{"compound": "orthorhombic Y4Ge2C", "space_group": "Cmce, no. 64", "method": "DFT (r2SCAN)", "absorptive part of the interband relative permittivity at 3 eV": 10, "absorptive part of the interband relative permittivity at 5 eV": 7.7}
{"compound": "hexagonal GaTi4PN2", "space_group": "P-6m2, no. 187", "method": "DFT (r2SCAN)", "ΔEf [eV per atom]": -1.44}